Calculated properties

| compound | case | method | remark | result |
|---|---|---|---|---|
| non-crystalline Ga-Zn oxide of metal composition Ga:Zn = 1:1 | hydroxyl's O at interstitial H (charge +1) | LAK with a full core hole on r²SCAN geometries | such values missed their lab check; a learned potential made the glass; some sites include a lasting rearrangement of the glass | onset of the O K-edge absorption (where the cross-section reaches 0.25 Mb, with 1 eV broadening, calibrated to ZnO's measured peak, mean over the 9 sites where it's bonded to 1 Ga and 2 Zn) 533.92 eV; onset of the O K-edge absorption (where the cross-section reaches 0.25 Mb, with 1 eV broadening, calibrated to ZnO's measured peak, mean over the 5 sites where it's bonded to 3 Zn) 533.65 eV; centroid of the O K-edge absorption (over 528 to 548 eV, with 1 eV broadening, calibrated to ZnO's measured peak, mean over 32 sites) 539.49 eV; centroid of the O K-edge absorption (over 528 to 548 eV, with 1 eV broadening, calibrated to ZnO's measured peak, lowest of 32 sites) 539.02 eV; centroid of the O K-edge absorption (over 528 to 548 eV, with 1 eV broadening, calibrated to ZnO's measured peak, highest of 32 sites) 540.08 eV; scatter (1σ) of the centroid of the O K-edge absorption (over 32 sites) 0.29 eV |
| amorphous mixed oxide of indium, gallium and zinc in the atomic proportions 3:1:2 | mean spectrum of 8 random O atoms, quenched sample no. 7, free of defects, convolved with a 1 eV broadening function, energies calibrated on the observed peak of ZnO | r²SCAN with half a core hole | such values missed their lab check; a learned potential made the glass | onset of the O K-edge absorption (where the cross-section reaches 0.25 Mb) 531.45 eV; centroid of the O K-edge absorption (over 528 to 548 eV) 538.60 eV; peak energy of the O K-edge absorption (1st of 2 peaks) 533.8 eV; peak energy of the O K-edge absorption (2nd of 2 peaks) 537.7 eV |
| amorphous In-Ga oxide (In:Ga = 2:1) | O atom (neighbours Ga at 1.87 Å (which has 4 O), Ga at 1.91 Å (4 O), In at 2.33 Å (6 O), In at 2.37 Å (7 O); 3.96 Å from the defect) at an O vacancy (charge 0; the missing O was bonded to 3 In and 1 Ga; nearest metals In at 2.0 Å, In at 2.1 Å, In at 2.1 Å, Ga at 2.3 Å and Ga at 4.0 Å), 1 eV broadening, energy scale calibrated to ZnO's measured peak | r²SCAN with a full core hole | such values missed their lab check; a learned potential made the glass; it may ionize in a larger cell | onset of the O K-edge absorption (where the cross-section reaches 0.25 Mb) 532.32 eV; centroid of the O K-edge absorption (over 528 to 548 eV) 538.80 eV; peak energy of the O K-edge absorption (1st of 4 peaks) 533.8 eV; peak energy of the O K-edge absorption (2nd of 4 peaks) 536.7 eV; peak energy of the O K-edge absorption (3rd of 4 peaks) 541.7 eV; peak energy of the O K-edge absorption (4th of 4 peaks) 546.4 eV |
| amorphous mixed oxide of indium, gallium and zinc in the atomic proportions 1:4:1 | O atom (neighbours Ga at 1.85 Å (which has 5 O), Ga at 1.86 Å (4 O), Zn at 2.05 Å (5 O), Ga at 2.07 Å (6 O)), quenched sample no. 7, free of defects, convolved with a 1 eV broadening function, energies calibrated on the observed peak of ZnO | r²SCAN with half a core hole | such values missed their lab check; a learned potential made the glass | onset of the O K-edge absorption (where the cross-section reaches 0.25 Mb) 533.43 eV; centroid of the O K-edge absorption (over 528 to 548 eV) 539.85 eV; peak energy of the O K-edge absorption (1st of 5 peaks) 535.2 eV; peak energy of the O K-edge absorption (2nd of 5 peaks) 537.3 eV; peak energy of the O K-edge absorption (3rd of 5 peaks) 541.5 eV; peak energy of the O K-edge absorption (4th of 5 peaks) 543.4 eV |
| non-crystalline In-Zn oxide of metal composition In:Zn = 5:1 | O atom (neighbours Zn at 2.00 Å (which has 4 O), In at 2.03 Å (5 O), In at 2.23 Å (6 O), In at 2.39 Å (6 O); 2.11 Å from the defect) at an O vacancy (charge +2; the missing O was bonded to 4 In; nearest metals In at 1.8 Å, In at 2.4 Å, In at 2.9 Å, In at 3.0 Å and Zn at 3.2 Å), broadened by 1 eV, energy scale aligned to the experimental peak of ZnO | r²SCAN with a full core hole | such values missed their lab check; a learned potential made the glass | onset of the O K-edge absorption (where the cross-section reaches 0.25 Mb) 531.46 eV; centroid of the O K-edge absorption (over 528 to 548 eV) 538.19 eV; peak energy of the O K-edge absorption (1st of 2 peaks) 533.4 eV; peak energy of the O K-edge absorption (2nd of 2 peaks) 537.4 eV |
| amorphous In-Ga-Zn oxide (In:Ga:Zn = 2:2:1) | O atom (neighbours Ga at 1.86 Å (which has 5 O), Ga at 1.90 Å (5 O), Zn at 2.02 Å (5 O)), defect-free, quenched sample 5, 1 eV broadening, energy scale calibrated to ZnO's measured peak | LAK with a full core hole on r²SCAN geometries | such values missed their lab check; a learned potential made the glass | onset of the O K-edge absorption (where the cross-section reaches 0.25 Mb) 532.26 eV; centroid of the O K-edge absorption (over 528 to 548 eV) 539.04 eV; peak energy of the O K-edge absorption (1st of 4 peaks) 534.7 eV; peak energy of the O K-edge absorption (2nd of 4 peaks) 537.5 eV; peak energy of the O K-edge absorption (3rd of 4 peaks) 541.7 eV; peak energy of the O K-edge absorption (4th of 4 peaks) 546.0 eV |
| amorphous InGaZnO4 of low density (5.24 g/cm³) | O atom (neighbours Zn at 1.95 Å (which has 4 O), Zn at 1.98 Å (4 O), In at 2.09 Å (5 O), In at 2.24 Å (6 O)), defect-free, quenched sample 6, 1 eV broadening, energy scale calibrated to ZnO's measured peak | r²SCAN with half a core hole | such values missed their lab check; a learned potential made the glass | onset of the O K-edge absorption (where the cross-section reaches 0.25 Mb) 531.68 eV; centroid of the O K-edge absorption (over 528 to 548 eV) 538.79 eV; peak energy of the O K-edge absorption (1st of 3 peaks) 535.1 eV; peak energy of the O K-edge absorption (2nd of 3 peaks) 536.7 eV; peak energy of the O K-edge absorption (3rd of 3 peaks) 538.1 eV |
| amorphous mixed oxide of indium, gallium and zinc in the atomic proportions 1:2:1 | O atom (neighbours Ga at 1.82 Å (which has 4 O), Ga at 1.84 Å (5 O), Ga at 2.08 Å (5 O)), quenched sample no. 6, free of defects, convolved with a 1 eV broadening function, energies calibrated on the observed peak of ZnO | r²SCAN with a full core hole | such values missed their lab check; a learned potential made the glass | onset of the O K-edge absorption (where the cross-section reaches 0.25 Mb) 532.63 eV; centroid of the O K-edge absorption (over 528 to 548 eV) 538.93 eV; peak energy of the O K-edge absorption (1st of 3 peaks) 534.9 eV; peak energy of the O K-edge absorption (2nd of 3 peaks) 536.9 eV; peak energy of the O K-edge absorption (3rd of 3 peaks) 545.6 eV |
| amorphous mixed oxide of indium, gallium and zinc in the atomic proportions 2:3:1 | O atom (neighbours Ga at 1.87 Å (which has 4 O), In at 2.15 Å (5 O), In at 2.18 Å (6 O); 2.6 Å from the defect) at an O vacancy (charge +2; the missing O was bonded to 1 In and 2 Ga; nearest metals Ga at 2.2 Å, In at 2.3 Å, Ga at 2.4 Å, Ga at 3.4 Å and Zn at 3.5 Å), broadened by 1 eV, energy scale aligned to the experimental peak of ZnO | r²SCAN with a full core hole | such values missed their lab check; a learned potential made the glass | onset of the O K-edge absorption (where the cross-section reaches 0.25 Mb) 531.52 eV; centroid of the O K-edge absorption (over 528 to 548 eV) 538.32 eV; peak energy of the O K-edge absorption (1st of 2 peaks) 532.7 eV; peak energy of the O K-edge absorption (2nd of 2 peaks) 537.8 eV |
| amorphous mixed oxide of indium, gallium and zinc in the atomic proportions 4:1:1 | O atom (neighbours In at 2.06 Å (which has 6 O), In at 2.06 Å (5 O), In at 2.20 Å (6 O)), quenched sample no. 5, free of defects, convolved with a 1 eV broadening function, energies calibrated on the observed peak of ZnO | r²SCAN with a full core hole | such values missed their lab check; a learned potential made the glass | onset of the O K-edge absorption (where the cross-section reaches 0.25 Mb) 531.38 eV; centroid of the O K-edge absorption (over 528 to 548 eV) 538.11 eV; peak energy of the O K-edge absorption (1st of 2 peaks) 533.0 eV; peak energy of the O K-edge absorption (2nd of 2 peaks) 537.5 eV |
| non-crystalline In-Zn oxide of metal composition In:Zn = 1:5 | O atom (neighbours Zn at 1.98 Å (which has 4 O), Zn at 1.99 Å (4 O), Zn at 2.00 Å (4 O), Zn at 2.06 Å (4 O)), quenched sample no. 1, free of defects, convolved with a 1 eV broadening function, energies calibrated on the observed peak of ZnO | r²SCAN with a full core hole | such values missed their lab check; a learned potential made the glass | onset of the O K-edge absorption (where the cross-section reaches 0.25 Mb) 532.09 eV; centroid of the O K-edge absorption (over 528 to 548 eV) 538.41 eV; peak energy of the O K-edge absorption (1st of 3 peaks) 534.7 eV; peak energy of the O K-edge absorption (2nd of 3 peaks) 540.8 eV; peak energy of the O K-edge absorption (3rd of 3 peaks) 546.3 eV |
| non-crystalline Ga-Zn oxide of metal composition Ga:Zn = 5:1 | O atom (neighbours Ga at 1.86 Å (which has 4 O), Ga at 1.90 Å (5 O), Ga at 1.99 Å (5 O)), quenched sample no. 5, free of defects, convolved with a 1 eV broadening function, energies calibrated on the observed peak of ZnO | r²SCAN with half a core hole | such values missed their lab check; a learned potential made the glass | onset of the O K-edge absorption (where the cross-section reaches 0.25 Mb) 533.07 eV; centroid of the O K-edge absorption (over 528 to 548 eV) 539.18 eV; peak energy of the O K-edge absorption (1st of 2 peaks) 536.7 eV; peak energy of the O K-edge absorption (2nd of 2 peaks) 542.7 eV |